- a-In-Zn-O (cation ratio In:Zn = 1:3), O atom (neighbours In at 2.10 Å (which has 5 O), Zn at 2.14 Å (4 O), In at 2.16 Å (5 O), In at 2.20 Å (6 O); 2.87 Å from the defect) at an O vacancy holding one H (charge +1; as H on metal; the missing O was bonded to 2 In and 2 Zn; nearest metals In at 2.1 Å, Zn at 2.2 Å, In at 2.5 Å, Zn at 2.7 Å and Zn at 2.7 Å): LAK ΔSCF on r2SCAN geometries (remark: not checked against measurements; a learned potential made the glass; without the cell's charged background, about 0.2 eV higher per unit of positive charge) O 1s chemical shift in binding energy, referenced to the average of all O sites in the defect-free film 0.21 eV
- 2H-stacked MoS2 (P63/mmc) in which arsenic substitutes for 1% of the sulfur atoms (impurity density 3.7×10²⁰ cm⁻³), non-SOC calculation, bulk layered phase, ordered array of charge-neutral dopants, undoped lattice constants from r2SCAN+rVV10: TASK on r2SCAN+rVV10 geometries (remark: not checked against measurements) doped-to-undoped band velocity ratio at the Fermi surface, corrected for supercell band folding 0.97, spectral weight retained by the unfolded band at EF 91 %, As-projected weight of the band at EF 2.0 %, Fermi-surface band character from the original atom on the dopant site, before substitution 0.3 %
- V_O with 2 added H near the a-HfO2/a-In3GaZn2O8 interface, z = 0.0 Å into amorphous HfO2, with z = 0 at interface 2: TASK (remark: one site in one model; shallow levels aren't counted; the passivant doesn't stay bonded at the defect; a nearby site is lower; a lower state of another sort isn't counted; includes a wider rearrangement of the stack) preferred charge state for a Fermi level at the valence band top of amorphous In3GaZn2O8 4 e, defect charge state with the Fermi level at the conduction band edge of amorphous In3GaZn2O8 2 e
- 3C-silicon carbide (No. 216), Fe in an interstitial position, defects of charge +2, ignoring scattering from mobile carriers: HSE06 (partly with r2SCAN force constants) + T-matrix and Boltzmann transport (remark: the same calculation in r2SCAN missed its lab check on dopants that give free carriers; the defect's scattering is probably a little low; may not be converged in the phonon mesh) lattice thermal conductivity (LTC) with 1 × 10^17 defects/cm^3 at T = 300 K 540 W/mK, κ_lat(300 K) at a defect concentration of 1×10¹⁸ cm⁻³ 532 W/mK, κph (T = 300 K, n_def = 1 × 10¹⁹ cm⁻³) 466 W/mK, lattice thermal conductivity (LTC) with 1 × 10^20 defects/cm^3 at T = 300 K 267 W/mK, phononic thermal conductivity at 300 K with 1 × 10²¹ defects per cubic centimetre 103 W/mK